Calculated properties

trigonal barium disilicide, Ta-for-Ba substitution (Ta(Ba)), x_Ta = 11.1% by r2SCAN => DOS near EF (about ±0.4 eV) 0.407 states/eV per atom
IrPt4Rh5 (No. 123), Au-for-Rh substitution (Au(Rh)) (site 1 of 3), x_Au = 20% by PBEsol => DOS near EF (about ±0.4 eV) 1.394 states/eV per atom
ZrSe (P63/mmc) by BEEF-vdW => DOS near EF (about ±0.4 eV) 0.409 states/eV per atom
NbW6Al (C2/m) by r2SCAN+SOC => DOS near EF (about ±0.4 eV) 0.519 states/eV per atom
La8P3NTe4 (R-3m), neutral Te vacancy (site 2 of 2), 32-atom cell by r2SCAN => DOS near EF (about ±0.4 eV) 0.473 states/eV per atom
Ga5RhSc (No. 123), Au-for-Rh substitution (Au(Rh)), 1 in every 4 substituted by HSE03 => DOS near EF (about ±0.4 eV) 0.272 states/eV per atom
AlCa2Cu3Ge4 (No. 115), neutral Cu-on-Ge antisite defect (Cu(Ge)) (site 1 of 3), calculated in a cell of 30 atoms by PBEsol => DOS near EF (about ±0.4 eV) 0.278 states/eV per atom
N4Nb3Ta (No. 44) by revTPSS => DOS near EF (about ±0.4 eV) 0.132 states/eV per atom
Ti3Nb2Al2C3 (R-3m), neutral Ti-on-Nb antisite, 40-atom cell by HSE12s => DOS near EF (about ±0.4 eV) 0.288 states/eV per atom
MoPt3 (No. 123), Mn-for-Mo substitution (Mn(Mo)), 1 in every 9 substituted by OFR2 => DOS near EF (about ±0.4 eV) 0.811 states/eV per atom, spin polarization near EF 2.51 %, total spin magnetic moment of the cell 3.637 μ_B, largest local spin magnetic moment μ_spin 3.612 μ_B
Ti3Si (Pm-3n) by PBEsol => DOS near EF (about ±0.4 eV) 1.405 states/eV per atom
La2Ni3MnGe4 (P-4m2) by PBEsol => DOS near EF (about ±0.4 eV) 0.627 states/eV per atom, spin polarization near EF 4.78 %, largest local spin magnetic moment μ_spin 2.853 μ_B
CaMg3Zn8 (Cm), Al substituting for Mg (next to 3 Ca, 1 Mg and 12 Zn), 1 in 9 by r2SCAN => DOS near EF (about ±0.4 eV) 0.286 states/eV per atom
Si8TiW2Zr (No. 21), neutral Si vacancy (V(Si)) (next to 9 Si, 1 Ti, 2 W and 2 Zr), calculated in a cell of 24 atoms by r2SCAN => DOS near EF (about ±0.4 eV) 0.305 states/eV per atom
ScZn2Ge (P4/mmm), neutral Sc vacancy, 32-atom cell by LDA => DOS near EF (about ±0.4 eV) 0.337 states/eV per atom
Ba2CuAuO4 (P4/mmm) by PBEsol => DOS near EF (about ±0.4 eV) 0.670 states/eV per atom, spin polarization near EF -14.01 %, largest local spin magnetic moment μ_spin 0.146 μ_B
AsLa4PSe2 (No. 5) by r2SCAN+SOC => DOS near EF (about ±0.4 eV) 0.405 states/eV per atom
NiAs-type PtSn (No. 194), Co-for-Sn substitution (Co(Sn)), 1 in every 16 substituted by WC => DOS near EF (about ±0.4 eV) 0.469 states/eV per atom, spin polarization near EF -21.58 %, total spin magnetic moment of the cell 2.09 μ_B, largest local spin magnetic moment μ_spin 1.996 μ_B
Ag4CuLi (No. 38) by r2SCAN+SOC => DOS near EF (about ±0.4 eV) 0.275 states/eV per atom
Cr3Si-type Mo3Pt, Ga-for-Mo substitution (Ga(Mo)), 1 in every 24 substituted by r2SCAN => DOS near EF (about ±0.4 eV) 0.926 states/eV per atom
full-Heusler AlCo2Fe, W-for-Co substitution (W(Co)), 1 in every 16 substituted by r2SCAN => DOS near EF (about ±0.4 eV) 0.385 states/eV per atom, spin polarization near EF -5.13 %, total spin magnetic moment of the cell 37.45 μ_B, largest local spin magnetic moment μ_spin 2.992 μ_B
GeSiTi2Zr2 (No. 99), In-for-Si substitution (In(Si)), 1 in every 4 substituted by HSE06 => DOS near EF (about ±0.4 eV) 0.659 states/eV per atom
Co2Nb3W (No. 123) by PBEsol => DOS near EF (about ±0.4 eV) 1.126 states/eV per atom, spin polarization near EF -0.11 %, largest local spin magnetic moment μ_spin 0.569 μ_B
C8CrMo3W4 (No. 38), neutral Mo vacancy (V(Mo)) (site 2 of 3), calculated in a cell of 32 atoms by BLYP => DOS near EF (about ±0.4 eV) 0.295 states/eV per atom